DFT results

orthorhombic Sr-Bi compound Sr₂Bi₃ [Pnna, orthorhombic], (0 0 1) facet, 6.6 Å thick layer | r2SCAN+rVV10 | work function: 3.63 eV
tetragonal Fe-Ir compound Fe₄Ir [I4/m, tetragonal] | DFT (PBEsol) | calculated band gap: 0.00 eV
monoclinic strontium iron niobate (Sr₂FeNbO₆) [P2₁/c, monoclinic] | DFT (r2SCAN) (remark: not the ground state) | cell parameter a: 5.631 Å | lattice parameter b: 5.610 Å | unit-cell edge length c: 9.719 Å
Co2AlGe [P4/mmm], In substituting for Ge, 1 in 8 | DFT (PBEsol) (remark: doubtful: a reported test of magnetic order or of stability may not show what is said of it) | substitution energy: 0.84 eV
triclinic GaPO₂S₂ [P1, triclinic] | hybrid DFT (HSE06) | cell parameter a: 5.152 Å | lattice parameter b: 5.395 Å | unit-cell edge length c: 5.457 Å
Ca4Zn2Cd2As3P [Pm] | hybrid DFT (HSE06) | enthalpy of formation: -0.80 eV atom⁻¹
Sc4ZrCu5 [P4/mmm], (101) surface, 12.6 Å film | DFT (r2SCAN) | DOS within ~0.2 eV of EF: 0.852 states/eV per atom
monoclinic calcium cadmium iodide CaCdI₄ [C2/m, monoclinic], two-dimensional crystal, 1-layer-thick film | rVV10 | enthalpy of formation: -1.36 eV atom⁻¹
D019 Fe₃Ga, (101̄0) facet, 4.4 Å thick layer | hybrid DFT (HSE06) | calculated band gap: 0.00 eV
Fe2RhPd [P4/mmm], Au substituting for Pd, 1 in 8 | DFT (PBEsol) | DOS within ~0.4 eV of EF: 0.883 states/eV per atom | net magnetic moment of the simulation cell (spin only): 0.000 μB | largest atomic spin magnetic moment: 2.874 μB
tetragonal UAsTe [P4/nmm, tetragonal], (1 0 0) facet, 4.1 Å thick layer | DFT (LDA) | work function: 5.07 eV
rhombohedral Ta-Co-Au compound Ta₂Co₃Au₂ [R3̄m, rhombohedral], neutral Co self-interstitial (Coᵢ), cell size N_atoms = 28 | PBEsol+DMFT | maximum PM-phase persistent d-shell moment: 0.644 μB | highest instantaneous on-site magnetic moment of the d electrons: 1.535 μB